First-principles data

C GB diffusion in fcc Rh (along the Σ3(112)[1-10] STGB) / RPBE (remark: the same calculation in r2SCAN missed its lab check) / energy of the substitutional C above the most stable state of C there 1.07 eV / energy of the interstitial C above the most stable state of C there 0.00 eV
C diffusion along the Σ5 (001) twist grain boundary in fcc Cu / RPBE (remark: the same calculation in r2SCAN missed its lab check) / energy of the substitutional C above the most stable state of C there 0.71 eV / energy of the interstitial C above the most stable state of C there 0.00 eV